r2SCAN+rVV10 with HSE06 band edges gives SrF2 (111) (Fm-3m)/Ag2O3 (110) (Fdd2) a VBO (SrF2 − Ag2O3) of -2.04 eV and a CBO (SrF2 − Ag2O3) of 5.33 eV.